Calculated properties

compound	symmetry	case	theory	remark	result
molybdenum mononitride	Pnma, no. 62	P_i defect, kick-out configuration with P on the N site, in equilibrium with 1 bar P2, provided no compound precipitates	PBEsol on rescaled r2SCAN geometries	not checked against measurements; the defect's cell may have distorted, which slightly raises its energy; the small cell strains the interstitial, raising its energy	log10 of the phosphorus solubility (atoms per host atom) at 100 °C -52.7; log10 of the phosphorus solubility (atoms per host atom) at 400 °C -31.5; log10 of the phosphorus solubility (atoms per host atom) at 800 °C -21.6
α-cristobalite SiO2(101) with a single-silanol density of 4.9 nm⁻²	-	reaction La-O-H* + ZrCl4 → La-O-ZrCl3* + HCl (next cycle's ligand exchange; following O-H* + LaCp3 → O-La(C5H5)2* + CpH and then O-La(C5H5)2* + H2O → O-La(C5H5)(OH)* + CpH and then O-La(C5H5)(OH)* + H2O → O-La(OH)2* + CpH; the grafted La is bonded to two O and two OH of the surface), 1.63 nm² surface cell	rev-vdW-DF2//r2SCAN+rVV10	r2SCAN+rVV10 missed its lab check on barriers; a lower path may exist; the starting surface has a lower form	reaction barrier with respect to the adsorbed initial state 1.05 eV; transition-state energy relative to the separated reactants -0.95 eV; ΔE‡_rev (from an intermediate) 0.28 eV; overall energy barrier including desorption (largest rise from any state to a subsequent one) 1.26 eV
the reaction Ru(C2H5)Cp(CO)2* → Ru(C2H4)Cp(CO)2* + H* on Ru(0001) precovered with 7.5 CO per nm²	-	1.59 nm² cell	harmonic transition-state theory on optB88-vdW//rev-vdW-DF2	the same calculation in rev-vdW-DF2 missed its lab check on clean surfaces' barriers; may be too fast, as any rise to the separated fragments isn't counted	log10 of the forward rate coefficient in s⁻¹ at 200 °C 2.6; log10 of the forward rate coefficient in s⁻¹ at 300 °C 4.4; log10 of the forward rate coefficient in s⁻¹ at 400 °C 5.6; base-10 logarithm of the reaction probability per incident gas molecule at 300 °C, if not blocked by the layer 0.0
MgSe4Zn3	P-43m, no. 215	Pd_i defect, chemically ordered alloy	DFT-r2SCAN	this charge state isn't settled	d_min(Pd–Zn), q = +2 2.69 Å